## ordered Ta₀.₅Nb₀.₅Fe₃ in #123
OFR2 results
remark: doubtful: it includes the strain energy of another functional's geometry
energy of mixing from NbFe3 and TaFe3 in the Pm-3m structure: -0.014 meV/atom